At the rev-vdW-DF2 level, WSBr4 (space group P-1) (at 1 GPa) shows a conduction-band effective mass of 2.22 m0. According to GGA-PBEsol, CaSO4 (space group I41/a) (on the lattice of CaSeO4) has a conduction-band effective mass of 0.49 m0. At the r²SCAN level, cesium hexachlorotantalate(V) (space group No. 216) (remark: doubtful) shows a conduction-band effective mass of 2.09 m0. At the mBJ level, MgGa2SSe3 (space group No. 1) shows a conduction-band effective mass of 0.30 m0. At the r2SCAN+rVV10 level, C12H12F12 (space group No. 2) shows a conduction-band effective mass of 2.20 m0. According to r2SCAN+rVV10, Pb4AtI7 (space group No. 8) has a conduction-band effective mass of 0.33 m0. According to HSE, Al2TeO6 (space group No. 162) (under biaxial strain of +3% in the (11-20) plane) has a conduction-band effective mass of 0.32 m0. At the r²SCAN level, aluminium telluride (space group No. 109) shows a conduction-band effective mass of 0.40 m0. According to vdW-DF-cx, strontium dioxide (space group No. 15) (shear strain of +2.25% between the [010] and [001] directions) (remark: doubtful: the differences between the cells may be largely numerical noise or rounding) has a conduction-band effective mass of 1.18 m0. According to rev-vdW-DF2, WMo2Se4Te2 (space group No. 156) (+1.2% uniaxial deformation along [11-20]) has a conduction-band effective mass of 0.73 m0. According to SCAN, W2MoSe6 (space group No. 187) (under biaxial strain of -1.5% in the (0001) plane) has a conduction-band effective mass of 0.51 m0. At the r²SCAN level, Li2InGaSSe3 (space group P1) shows a conduction-band effective mass of 0.28 m0. At the GGA-PBEsol level, NaF5 (space group No. 141) shows a conduction-band effective mass of 0.47 m0. In the lab, Ne (solid, Fm-3m) shows an electron mass of 0.5 m_e (from Wannier series of CH3I impurity, impurity exciton spectra). At the DFT-LDA level, neon (space group No. 225) shows a conduction-band effective mass of 0.77 m0. According to TASK, Ti3Pt2NiSi3 (space group No. 156) has a conduction-band effective mass of 1.88 m0. At the GGA-PBEsol level, Cd4GeSiO8 (space group P2/m) (on the lattice of Cd4SnSiO8) shows a conduction-band effective mass of 0.14 m0. When SiO2 (amorphous) is measured, the electron mass is 0.5 m_e (film, tunnelling effective mass, thermally grown thin oxide, Fowler-Nordheim tunnelling). According to GLLB-SC, beta-tridymite silicon dioxide (space group No. 194) (shear strain of +3.6% between the [1-100] and [0001] directions) has a conduction-band effective mass of 0.62 m0. According to GGA-PBEsol, K4HgP2 (space group No. 166) (under biaxial strain of -0.5% in the (11-20) plane) has a conduction-band effective mass of 0.29 m0. At the rVV10 level, C10H4F2O2Se (space group No. 62) shows a conduction-band effective mass of 2.28 m0. According to revTPSS, YLuAl2O6 (space group No. 164) (-1% uniaxial deformation along [1-100]) has a conduction-band effective mass of 0.36 m0. At the GLLB-SC level, BeCd4Se5 (space group No. 82) shows a conduction-band effective mass of 0.13 m0. At the vdW-DF3-opt2 level, Sc2VPO8 (space group No. 119) (at 6 GPa) shows a conduction-band effective mass of 1.49 m0. According to HSE, Ta2SnO6 (space group No. 15) ((010) plane strained biaxially by -4.5%, remaining dimensions unchanged) (remark: doubtful) has a conduction-band effective mass of 1.57 m0. At the GGA-PBEsol level, yttrium zirconate (space group No. 12) shows a conduction-band effective mass of 0.50 m0. At the TPSS level, lithium persulfide (space group No. 194) (under biaxial strain of +1.5% in the (0001) plane) shows a conduction-band effective mass of 0.54 m0. At the GGA-PBEsol level, RbCrSe2 (space group R-3m) shows a conduction-band effective mass of 0.35 m0. At the r²SCAN level, YLuH2O2S2 (space group No. 6) shows a conduction-band effective mass of 1.34 m0. At the MS1 level, CdTiN2 (space group I-42d) (on the lattice of ZnTiN2) shows a conduction-band effective mass of 0.51 m0. According to r²SCAN, Be2GeSiAs4 (space group Ama2) (remark: doubtful) has a conduction-band effective mass of 0.19 m0. At the HSE level, BaSrRhH5 (space group No. 44) (+2.4% uniaxial deformation along [100]) shows a conduction-band effective mass of 0.64 m0. At the GGA-PBEsol level, Li2Ga2SiS6 (space group No. 9) shows a conduction-band effective mass of 0.43 m0. At the r²SCAN level, InGaS3 (space group No. 169) shows a conduction-band effective mass of 0.25 m0.